DFT results

[r²SCAN+rVV10] adsorption of NH2 on fluorinated wurtzite ZnO(0001) carrying 5.6 bridging F per square nanometre, coverage 0.92 per nm², intact (remark: the gap nearly closes, so it's sensitive to the cell and method; the slab has an unscreened polarization field): shortest N-Zn bond length between adsorbate and surface = 2.04 Å, largest Δr(N–H) upon adsorption = -0.006 Å